Simulation summary

Within ωB97M-V/SMD//B3LYP-D4, the second intermediate in the aqueous oxidation of the Si-H bond of SiH(NH2)2-H (a cluster model of hydrogen-rich nitride or polysilazane) by HO2⁻ (3 further explicit waters, etchant at 1 mol/L, multistep oxidation; at this point: adduct) is found to have a Si-H Wiberg bond order (bond to the leaving group) of 0.84, an IAO net charge q(Si) of the central atom of 1.28 e, a net atomic charge of the leaving H from IAO population analysis of -0.24 e and a Si-O WBO (newly formed bond) of 0.64. the second transition state in the aqueous oxidation of the Si-H bond of Si(OSiH3)(SiH3)2-H (a cluster model of silicon's native oxide) by ClO⁻ (3 further explicit waters, etchant at 1 mol/L, multistep oxidation; at this point: H-O forms, Si-H breaks and O-Cl breaks) was studied in ωB97M-V/SMD//B3LYP-D4, where its Si-H Wiberg bond order (bond to the leaving group) equals 0.59, its IAO net charge q(Si) of the central atom equals 0.81 e and its net atomic charge of the leaving H from IAO population analysis equals -0.20 e. Within ωB97M-V/SMD//B3LYP-D4, the second transition state in the aqueous cleavage of the Si-H bond of Si-H on the dimer of a nine-atom cage cut from Si(100) and capped with H (a cluster model of silicon) by F⁻ with NH4⁺ (3 further explicit waters, etchant at 1 mol/L, its parts already together, associative path; at this point: Si-H breaks and H transfer) is found to have a Si-H Wiberg bond order (bond to the leaving group) of 0.07, an IAO net charge q(Si) of the central atom of 0.60 e and a net atomic charge of the leaving H from IAO population analysis of -0.38 e.